ordered In0.75Ga0.25Sb (space group P-43m, no. 215) was studied in HSE06 with spin-orbit coupling, where its computed band-gap energy equals 0.1 eV.
Within an optimally tuned hybrid with spin-orbit coupling, NaLi2Sb (space group Fm-3m) is found to have a computed band-gap energy of 1.4 eV.